Simulation summary

Crystal  Case  Functional  Remark  Result
thermal ALD of Ni on Ni(111) from NiCl2, then chd  doses: 10 Pa for 2 s then 100 Pa for 10 s, with 5 s purges, chd: 1,3-cyclohexadiene  a mean-field microkinetic model on RPBE//rev-vdW-DF2 (worse than guessing on published processes)  this model missed its lab check; growth may be false or begin too cold, as the functionals may put it too far downhill; self-limited growth  net Ni deposition per ALD cycle at 300 °C 0.33 atoms/nm²; net Ni deposition per ALD cycle at 400 °C 1.8 atoms/nm²
thermal ALD of NiSi on Ni/Si-terminated NiSi(111) from Ni(dmap)2, then SiH2I2  doses: 10 Pa for 2 s then 100 Pa for 10 s, with 5 s purges, dmap: 1-dimethylamino-2-propoxide  a mean-field microkinetic model on rev-vdW-DF2 (worse than guessing on published processes)  this model missed its lab check; the precursor already loosens a ligand as it lands; the model has no sink for the precursor's carbon, so any that stays limits growth; some by-products' volatility is assumed; saturation is unsure, as dense layers rebuild the surface; no growth of NiSi, with solid SiO2 favoured; that may be false, as this functional puts deposition too far uphill  net Ni deposition per ALD cycle at 100 °C 0.14 atoms/nm²; net Si deposition per ALD cycle at 100 °C 0.14 atoms/nm²
Ni(EtCp)2/Si$_{3}$H$_{8}$ thermal ALD of NiSi$_{2}$ on Si-terminated NiSi$_{2}$(111)  doses: 10 Pa for 2 s then 100 Pa for 10 s, with 5 s purges  a mean-field microkinetic model on rev-vdW-DF2 (worse than guessing on published processes)  this model missed its lab check; growth from the precursor alone may be false; the model has no sink for the precursor's carbon, so any that stays limits growth; saturation is unsure, as dense layers rebuild the surface; self-limited growth; not yet steady  net Ni deposition per ALD cycle at 100 °C 0.54 atoms/nm²; net Si deposition per ALD cycle at 100 °C 1.1 atoms/nm²